Relaxed structures from a DFT study of Si on Ga's site at the Sb core of the 30° Shockley partial in GaSb (F-43m)

They can include metastable forms and reference structures, such as a clean host or a free molecule. Learned potentials proposed many of the starting structures, and made any amorphous part.

The defect in the dipole's cell (Ga287Sb288Si, charge -1), relaxed in r2SCAN:
576
Lattice="23.1983 -21.2788 1.0439 21.9976 21.2788 -0.9209 0 0 17.3492" pbc="T T T"
Sb 13.517 10.159 -0.398
Ga 16.041 11.042 -0.254
Ga 31.077 11.079 -0.298
Sb 18.602 6.627 -0.209
Sb 26.134 6.624 -0.163
Ga 21.113 7.506 -0.168
Ga 28.628 7.509 -0.216
Sb 21.089 10.162 -0.176
Sb 28.596 10.16 -0.215
Ga 23.596 11.047 -0.165
Sb 16.07 13.709 -0.22
Ga 26.205 3.971 -0.109
Sb 23.599 13.704 -0.121
Ga 18.593 14.591 -0.139
Ga 26.099 14.597 -0.144
Sb 26.133 17.252 -0.054
Sb 18.658 17.25 -0.047
Ga 21.181 18.151 -0.013
Ga 13.989 -3.116 0.26
Ga 29.069 -3.1 0.257
Sb 34.23 -3.882 0.431
Ga 11.604 -6.787 0.529
Ga 34.213 -6.57 0.53
Sb 11.589 -4.177 0.559
Sb 9.079 -7.57 0.666
Ga 6.622 -3.103 0.815
Ga 36.775 -3.04 0.932
Sb 6.658 -0.434 1.028
Ga 4.217 0.465 1.09
Sb 44.591 -0.46 1.196
Ga 42.117 0.444 1.256
Sb 4.561 3.112 1.319
Sb 36.936 -0.393 1.413
Ga 7.12 3.975 1.383
Sb 7.182 6.637 1.48
Ga 37.318 4.058 1.628
Sb 37.357 6.697 1.665
Ga 9.73 7.461 1.66
Ga 12.258 11.083 1.742
Sb 12.331 3.011 1.814
Sb 34.833 3.222 1.83
Sb 14.803 6.612 1.847
Ga 32.364 7.57 1.807
Sb 32.345 10.208 1.839
Ga 14.84 3.946 1.926
Sb 29.891 6.636 1.942
Ga 17.321 7.501 1.945
Sb 17.309 10.164 1.929
Sb 19.936 3.085 2.048
Ga 29.951 3.981 2.006
Sb 22.372 6.618 2.01
Ga 24.874 7.499 2.006
Sb 24.841 10.152 2
Ga 19.825 11.045 1.99
Ga 27.339 11.033 1.963
Sb 19.84 13.705 2.033
Sb 27.328 13.681 2.005
Sb 32.526 -0.438 2.128
Sb 27.468 3.086 2.061
Ga 22.439 3.963 2.067
Ga 22.351 14.593 2.058
Ga 24.904 18.153 2.137
Sb 17.549 -0.455 2.206
Sb 25.137 -0.457 2.196
Ga 12.617 0.384 2.212
Ga 20.05 0.433 2.194
Ga 27.627 0.432 2.16
Sb 22.399 17.25 2.152
Sb 10.234 -0.721 2.305
Sb 20.261 -18.168 2.389
Ga 22.766 -17.269 2.356
Sb 22.835 -14.613 2.434
Ga 25.348 -13.729 2.444
Sb 20.331 -7.523 2.447
Ga 22.833 -6.643 2.432
Sb 15.248 -3.983 2.445
Sb 22.772 -3.989 2.355
Ga 17.736 -3.102 2.372
Ga 25.274 -3.109 2.363
Ga 17.851 -13.705 2.499
Sb 17.855 -11.055 2.521
Sb 25.372 -11.071 2.47
Ga 20.354 -10.176 2.472
Ga 27.889 -10.193 2.516
Sb 27.882 -7.533 2.486
Ga 15.305 -6.64 2.523
Sb 30.357 -3.986 2.469
Ga 32.865 -3.057 2.526
Ga 30.398 -6.647 2.567
Sb 32.949 -11.127 2.67
Ga 12.854 -10.215 2.671
Sb 12.835 -7.577 2.707
Sb 35.479 -7.512 2.734
Ga 10.338 -3.289 2.738
Ga 34.813 0.708 2.662
Ga 7.819 -6.717 2.857
Sb 7.834 -4.082 2.929
Ga 38.011 -6.66 2.981
Sb 38.065 -3.997 3.074
Ga 40.614 -3.13 3.175
Ga 8.045 0.446 3.177
Sb 3.023 -0.458 3.254
Ga 0.557 0.452 3.308
Sb 40.887 -0.474 3.411
Ga 38.422 0.393 3.511
Sb 8.405 3.073 3.561
Sb 38.538 3.086 3.741
Ga 10.983 3.869 3.908
Sb 10.992 6.56 3.881
Ga 36.115 7.563 3.855
Sb 13.518 10.169 3.942
Ga 33.629 4.174 3.99
Sb 33.593 6.781 3.987
Ga 13.512 7.487 3.989
Ga 31.096 11.052 4.037
Sb 16.145 3.072 4.135
Sb 18.597 6.621 4.13
Ga 28.636 7.515 4.117
Sb 28.6 10.164 4.12
Ga 16.039 11.053 4.085
Sb 16.06 13.721 4.123
Sb 23.714 3.083 4.244
Sb 31.213 3.091 4.158
Ga 18.656 3.964 4.197
Ga 26.206 3.966 4.224
Sb 26.143 6.62 4.171
Ga 21.108 7.502 4.171
Sb 21.086 10.159 4.16
Ga 23.593 11.044 4.173
Sb 23.601 13.702 4.215
Ga 18.584 14.592 4.205
Ga 26.104 14.59 4.191
Ga 23.866 0.431 4.347
Ga 31.284 0.409 4.306
Sb 26.146 17.248 4.276
Sb 18.636 17.251 4.306
Ga 21.155 18.15 4.334
Sb 21.375 -0.453 4.351
Sb 28.818 -0.46 4.379
Ga 16.287 0.423 4.383
Sb 23.993 -18.163 4.521
Ga 26.517 -17.264 4.536
Sb 19.013 -3.991 4.536
Ga 21.504 -3.104 4.509
Sb 13.791 -0.491 4.471
Ga 19.021 -17.271 4.577
Sb 19.084 -14.613 4.649
Sb 26.596 -14.608 4.618
Ga 21.586 -13.726 4.61
Sb 21.602 -11.069 4.637
Ga 24.109 -10.187 4.635
Sb 24.093 -7.532 4.609
Ga 26.604 -6.655 4.638
Ga 19.075 -6.643 4.615
Sb 26.548 -4.001 4.554
Ga 14.005 -3.135 4.638
Ga 29.054 -3.106 4.599
Ga 29.124 -13.732 4.681
Sb 29.159 -11.067 4.7
Ga 16.605 -10.173 4.699
Sb 16.58 -7.523 4.677
Sb 14.122 -11.084 4.806
Ga 31.69 -10.196 4.811
Sb 31.703 -7.515 4.759
Sb 34.248 -3.885 4.764
Ga 11.568 -6.693 4.891
Ga 34.221 -6.573 4.863
Sb 11.544 -4.045 4.934
Sb 9.078 -7.583 5.002
Ga 6.656 -3.152 5.139
Ga 36.816 -3.083 5.247
Ga 34.899 0.702 5.176
Sb 6.811 -0.483 5.322
Ga 4.343 0.453 5.399
Sb 44.496 -0.46 5.578
Ga 42.023 0.447 5.649
Sb 4.58 3.111 5.649
Sb 37.18 -0.464 5.695
Ga 7.126 3.987 5.714
Sb 7.186 6.648 5.814
Ga 37.344 4.064 5.926
Sb 37.365 6.701 6.002
Ga 9.724 7.492 6.01
Sb 34.875 3.2 6.08
Ga 12.258 11.092 6.082
Sb 12.316 3.015 6.163
Sb 14.799 6.609 6.189
Ga 32.357 7.576 6.192
Sb 32.345 10.209 6.201
Ga 14.844 3.94 6.268
Ga 29.942 3.984 6.304
Sb 22.381 6.622 6.344
Sb 29.885 6.638 6.281
Ga 17.32 7.499 6.283
Ga 24.882 7.501 6.338
Sb 17.309 10.162 6.264
Sb 24.845 10.154 6.336
Ga 19.826 11.041 6.326
Ga 27.344 11.033 6.301
Sb 27.33 13.682 6.346
Sb 32.749 -0.381 6.411
Sb 19.952 3.087 6.381
Sb 27.461 3.085 6.4
Ga 22.451 3.968 6.402
Sb 19.844 13.7 6.367
Ga 22.354 14.59 6.392
Sb 17.656 -0.462 6.511
Sb 25.109 -0.462 6.544
Ga 20.132 0.437 6.506
Ga 27.583 0.431 6.533
Sb 22.406 17.248 6.479
Ga 24.912 18.152 6.463
Sb 20.243 -18.165 6.734
Ga 22.752 -17.266 6.701
Sb 22.77 -3.993 6.692
Ga 17.764 -3.112 6.703
Ga 25.27 -3.112 6.7
Ga 12.565 0.401 6.692
Sb 22.828 -14.61 6.775
Ga 17.856 -13.7 6.831
Ga 25.34 -13.72 6.786
Sb 25.373 -11.062 6.809
Ga 20.355 -10.177 6.811
Sb 20.33 -7.526 6.787
Sb 27.891 -7.522 6.823
Ga 22.831 -6.646 6.77
Sb 15.286 -4.018 6.788
Sb 30.38 -3.965 6.8
Ga 32.893 -3.018 6.848
Sb 17.855 -11.051 6.861
Ga 27.891 -10.183 6.857
Ga 15.33 -6.668 6.86
Ga 30.412 -6.633 6.9
Sb 32.945 -11.106 7.013
Ga 12.861 -10.239 6.987
Sb 12.857 -7.607 6.997
Sb 35.473 -7.506 7.077
Ga 7.826 -6.727 7.194
Ga 10.313 -3.269 7.179
Ga 38.002 -6.654 7.333
Sb 7.82 -4.089 7.29
Sb 38.043 -3.989 7.442
Ga 40.586 -3.117 7.527
Sb 3.063 -0.457 7.537
Ga 0.6 0.455 7.6
Ga 7.926 0.468 7.552
Sb 10.291 -0.668 7.745
Sb 40.757 -0.453 7.81
Sb 8.39 3.085 7.899
Ga 38.274 0.483 7.951
Sb 38.508 3.143 8.094
Sb 10.987 6.574 8.22
Ga 36.114 7.565 8.198
Ga 10.981 3.888 8.253
Ga 33.643 4.011 8.303
Sb 33.629 6.668 8.316
Ga 13.512 7.495 8.329
Sb 13.519 10.174 8.278
Ga 16.044 11.049 8.421
Ga 31.083 11.072 8.377
Sb 16.178 3.084 8.468
Sb 31.178 3.12 8.485
Ga 18.681 3.979 8.53
Sb 18.611 6.634 8.466
Sb 26.138 6.625 8.51
Ga 21.121 7.511 8.507
Ga 28.631 7.508 8.458
Sb 21.091 10.166 8.499
Sb 28.599 10.159 8.459
Ga 23.598 11.047 8.51
Sb 16.07 13.714 8.455
Ga 18.593 14.592 8.536
Ga 26.1 14.589 8.529
Ga 31.406 0.476 8.553
Sb 23.72 3.084 8.583
Ga 26.21 3.973 8.563
Sb 23.598 13.703 8.554
Sb 26.124 17.244 8.615
Sb 18.655 17.25 8.629
Sb 14.029 -0.49 8.75
Sb 21.388 -0.455 8.695
Sb 28.914 -0.45 8.679
Ga 16.473 0.444 8.68
Ga 23.864 0.431 8.695
Ga 21.176 18.151 8.665
Ga 21.509 -3.107 8.849
Sb 24.003 -18.161 8.852
Ga 19.015 -17.266 8.924
Ga 26.526 -17.264 8.867
Sb 24.099 -7.525 8.947
Sb 19.018 -3.996 8.881
Sb 26.557 -3.988 8.89
Ga 29.069 -3.1 8.93
Sb 19.079 -14.607 8.99
Sb 26.599 -14.607 8.951
Ga 21.582 -13.723 8.953
Ga 29.126 -13.735 9.02
Sb 21.605 -11.066 8.976
Sb 29.159 -11.069 9.04
Ga 16.598 -10.181 9.044
Ga 24.112 -10.182 8.975
Sb 16.576 -7.531 9.032
Ga 19.072 -6.648 8.957
Ga 26.61 -6.645 8.974
Ga 14.047 -3.148 8.965
Sb 31.695 -7.511 9.103
Sb 34.228 -3.881 9.106
Sb 14.103 -11.067 9.159
Ga 31.686 -10.19 9.158
Ga 11.62 -6.819 9.202
Ga 34.213 -6.569 9.206
Sb 11.635 -4.207 9.225
Sb 9.088 -7.577 9.339
Ga 6.615 -3.134 9.48
Ga 36.773 -3.039 9.608
Sb 6.657 -0.459 9.668
Ga 4.217 0.475 9.755
Sb 44.573 -0.461 9.886
Ga 42.104 0.447 9.939
Sb 4.568 3.119 9.993
Sb 36.932 -0.393 10.089
Ga 7.129 3.981 10.066
Sb 7.183 6.644 10.159
Ga 37.318 4.056 10.307
Sb 37.358 6.694 10.347
Ga 9.726 7.481 10.362
Ga 12.259 11.089 10.422
Sb 12.374 3.045 10.473
Sb 34.832 3.222 10.507
Sb 14.82 6.634 10.522
Ga 32.366 7.575 10.484
Sb 32.348 10.215 10.519
Ga 14.883 3.974 10.6
Sb 29.893 6.641 10.618
Ga 17.337 7.517 10.619
Sb 17.317 10.175 10.604
Ga 27.351 11.046 10.637
Sb 10.395 -0.66 10.689
Sb 19.962 3.093 10.719
Sb 27.469 3.089 10.736
Ga 22.458 3.976 10.738
Ga 29.952 3.984 10.681
Sb 22.386 6.63 10.684
Ga 24.886 7.51 10.68
Sb 24.852 10.163 10.675
Ga 19.832 11.053 10.665
Sb 19.845 13.711 10.708
Sb 27.344 13.696 10.678
Ga 22.356 14.596 10.734
Sb 32.52 -0.437 10.805
Ga 27.63 0.434 10.835
Sb 22.404 17.253 10.825
Ga 24.912 18.153 10.811
Sb 17.709 -0.458 10.861
Sb 25.14 -0.454 10.871
Ga 12.782 0.44 10.863
Ga 20.169 0.444 10.856
Ga 22.762 -17.266 11.035
Sb 22.778 -3.988 11.031
Ga 17.769 -3.109 11.046
Ga 25.279 -3.106 11.038
Sb 20.257 -18.166 11.066
Sb 22.832 -14.611 11.111
Ga 25.344 -13.726 11.123
Sb 25.37 -11.068 11.148
Ga 20.356 -10.177 11.149
Sb 20.335 -7.525 11.126
Ga 22.836 -6.642 11.108
Sb 30.355 -3.984 11.145
Ga 17.851 -13.705 11.177
Sb 17.857 -11.056 11.201
Ga 27.886 -10.188 11.195
Sb 27.879 -7.529 11.163
Ga 15.322 -6.645 11.209
Ga 30.396 -6.645 11.245
Sb 15.281 -3.992 11.15
Ga 32.863 -3.056 11.202
Ga 10.356 -3.24 11.336
Ga 34.808 0.707 11.34
Sb 32.946 -11.112 11.355
Ga 12.854 -10.197 11.356
Sb 12.84 -7.552 11.402
Sb 35.479 -7.508 11.411
Ga 7.84 -6.701 11.527
Sb 7.857 -4.06 11.594
Ga 38.011 -6.658 11.658
Sb 38.065 -3.996 11.75
Ga 8.131 0.442 11.72
Ga 40.613 -3.13 11.852
Sb 3.048 -0.459 11.926
Ga 0.575 0.452 11.98
Sb 40.88 -0.475 12.092
Ga 38.416 0.391 12.19
Sb 8.441 3.062 12.221
Sb 38.538 3.083 12.418
Ga 36.114 7.57 12.533
Ga 11.023 3.847 12.59
Sb 11.006 6.547 12.561
Sb 13.521 10.17 12.618
Ga 33.628 4.176 12.667
Sb 33.593 6.783 12.664
Ga 13.52 7.489 12.667
Ga 31.106 11.085 12.713
Sb 16.19 3.099 12.803
Sb 31.212 3.093 12.834
Sb 18.615 6.641 12.804
Sb 26.151 6.631 12.847
Ga 21.123 7.518 12.845
Ga 28.644 7.531 12.793
Sb 21.097 10.172 12.835
Sb 28.611 10.184 12.797
Ga 16.042 11.055 12.761
Ga 23.603 11.056 12.848
Sb 16.062 13.722 12.798
Sb 23.721 3.09 12.921
Ga 18.69 3.99 12.866
Ga 26.211 3.975 12.9
Sb 23.612 13.712 12.889
Ga 18.587 14.594 12.881
Ga 26.117 14.601 12.866
Sb 26.164 17.258 12.947
Sb 21.403 -0.447 13.049
Ga 23.887 0.438 13.034
Ga 31.278 0.41 12.984
Ga 16.465 0.462 12.985
Sb 18.642 17.252 12.98
Ga 21.163 18.15 13.009
Sb 28.81 -0.457 13.06
Sb 13.995 -0.392 13.071
Sb 23.997 -18.162 13.195
Ga 26.522 -17.267 13.214
Sb 19.027 -3.99 13.22
Sb 26.547 -3.997 13.233
Ga 21.516 -3.1 13.188
Ga 19.02 -17.271 13.255
Sb 19.084 -14.613 13.326
Sb 26.598 -14.609 13.293
Ga 21.585 -13.725 13.289
Sb 21.602 -11.068 13.315
Ga 24.109 -10.184 13.312
Sb 24.093 -7.529 13.288
Ga 26.602 -6.652 13.316
Ga 19.08 -6.642 13.294
Ga 29.053 -3.103 13.277
Ga 14.023 -3.05 13.297
Ga 29.125 -13.733 13.361
Sb 29.16 -11.067 13.376
Ga 16.608 -10.172 13.379
Sb 16.586 -7.524 13.364
Sb 31.701 -7.511 13.438
Sb 34.247 -3.885 13.44
Sb 14.121 -11.074 13.487
Ga 31.688 -10.191 13.496
Ga 34.221 -6.572 13.54
Ga 11.563 -6.574 13.556
Sb 11.528 -3.891 13.608
Sb 9.094 -7.542 13.681
Ga 6.676 -3.137 13.811
Ga 36.815 -3.084 13.924
Sb 6.93 -0.478 13.943
Ga 34.895 0.701 13.852
Ga 4.431 0.446 14.039
Sb 44.509 -0.46 14.248
Ga 42.032 0.446 14.322
Sb 4.596 3.106 14.318
Sb 37.175 -0.465 14.373
Ga 7.143 3.966 14.387
Sb 7.197 6.633 14.481
Ga 37.344 4.063 14.6
Sb 37.366 6.7 14.675
Ga 9.735 7.476 14.691
Sb 12.369 2.908 14.817
Sb 34.875 3.2 14.755
Ga 12.259 11.088 14.758
Ga 14.86 3.92 14.944
Sb 14.802 6.595 14.86
Ga 32.358 7.586 14.866
Sb 17.311 10.161 14.938
Sb 32.344 10.223 14.876
Ga 29.942 3.989 14.98
Sb 22.384 6.628 15.02
Sb 29.886 6.645 14.956
Ga 17.319 7.498 14.955
Ga 24.885 7.509 15.014
Sb 24.852 10.164 15.011
Ga 19.828 11.044 15.001
Ga 27.35 11.05 14.977
Sb 19.849 13.703 15.041
Sb 27.343 13.702 15.024
Sb 32.746 -0.381 15.086
Si 12.403 0.248 15.102
Sb 19.954 3.094 15.06
Sb 27.461 3.089 15.077
Ga 22.453 3.974 15.079
Ga 22.36 14.595 15.066
Ga 24.928 18.158 15.138
Sb 25.102 -0.458 15.24
Sb 17.655 -0.449 15.197
Ga 20.131 0.444 15.197
Ga 27.579 0.434 15.219
Sb 22.418 17.253 15.153
Sb 20.247 -18.166 15.408
Ga 22.757 -17.268 15.376
Sb 22.83 -14.611 15.45
Ga 22.83 -6.642 15.449
Sb 22.77 -3.989 15.375
Ga 17.757 -3.101 15.373
Ga 25.27 -3.109 15.38
Ga 17.857 -13.701 15.508
Ga 25.342 -13.721 15.46
Sb 17.857 -11.052 15.539
Sb 25.373 -11.063 15.484
Ga 20.355 -10.174 15.489
Ga 27.891 -10.183 15.533
Sb 20.33 -7.522 15.469
Sb 27.891 -7.522 15.499
Ga 15.32 -6.643 15.532
Sb 15.272 -3.99 15.453
Sb 30.379 -3.963 15.476
Ga 32.892 -3.018 15.523
Ga 30.411 -6.63 15.577
Sb 32.949 -11.118 15.689
Ga 12.851 -10.197 15.652
Sb 12.836 -7.554 15.659
Sb 35.475 -7.509 15.752
Ga 7.836 -6.681 15.873
Ga 10.304 -3.096 15.893
Ga 38.003 -6.655 16.008
Sb 7.844 -4.04 15.972
Sb 38.046 -3.991 16.116
Ga 40.589 -3.118 16.201
Sb 3.114 -0.451 16.186
Ga 7.974 0.417 16.248
Ga 0.638 0.45 16.256
Sb 40.763 -0.454 16.481
Ga 38.278 0.483 16.623
Sb 8.377 3.053 16.573
Sb 10.37 -0.542 16.681
Sb 38.51 3.142 16.766
Ga 10.984 3.795 16.901
Sb 10.997 6.51 16.878
Ga 36.112 7.572 16.863
Ga 33.643 4.013 16.976
Sb 33.628 6.67 16.987
Ga 13.505 7.475 16.997
Ga 31.407 0.477 17.228
Sb 16.162 3.069 17.151
Sb 31.178 3.121 17.159
Ga 18.663 3.971 17.206
Sb 13.829 -0.449 17.31
Ga 16.332 0.416 17.319
Sb 23.712 3.084 17.262
Sb 21.346 -0.452 17.402
Sb 28.916 -0.449 17.357
Ga 23.833 0.431 17.389
Sb 24.012 -18.165 17.523
Ga 26.535 -17.27 17.537
Ga 21.495 -3.104 17.528
Ga 19.018 -17.267 17.598
Sb 26.604 -14.612 17.62
Ga 21.583 -13.724 17.627
Ga 24.112 -10.183 17.649
Sb 24.1 -7.526 17.623
Ga 19.063 -6.638 17.633
Ga 26.611 -6.646 17.65
Sb 19.001 -3.985 17.559
Sb 26.558 -3.989 17.566
Sb 19.081 -14.609 17.665
Ga 29.133 -13.745 17.687
Sb 21.606 -11.067 17.651
Sb 29.162 -11.076 17.71
Ga 16.595 -10.175 17.715
Sb 16.567 -7.523 17.7
Sb 14.098 -11.058 17.815
Ga 31.688 -10.195 17.828
Sb 31.697 -7.514 17.776
